Within DFT-PBEsol, the (11-20) surface plane of thallium bismuth sulfide (space group R-3m) (4.1-Å-thick slab) is found to have a theoretical band-gap energy of 1.85 eV. Measurements on bulk TlBiS2 (R-3m) find a band gap of 0.4 eV.

The (100) surface of Pd2GeSi (space group Pmn21) (5.2 Å film) was studied in DFT (LDA), where its theoretical band-gap energy equals 0.00 eV.